intermetallic Sc5CoAg4(110) surface in P4/mmm, No. 123, slab thickness = 4.6 Å
functional: LDA
remark: doubtful: it includes the strain energy of another functional's geometry
surface energy: 1.5 J m⁻²

zirconium aluminum silicide ZrAl2Si in I4/mmm, No. 139, (100) face, slab thickness = 9.6 Å
functional: PBEsol
surface energy: 1.7 J m⁻²